Calculated properties

ωB97M-V/SMD//B3LYP-D4 with no outer waters predicts that aqueous [In(C3H4N2)(OH)(H2O)4]²⁺ (octahedral, singlet, ligand bound by 1 ring N, protonated at ring N; ligand, in any protonation state: pyrazole) has a partial charge on In from IAO population analysis of 1.64 e, an intrinsic atomic orbital charge on the pyrazole ligand of 0.26 e, an average IAO charge per water ligand of 0.18 e, an IAO fragment charge of the hydroxido ligand of -0.61 e and a charge of the most positive hydrogen atom in the intrinsic atomic orbital basis of 0.444 e.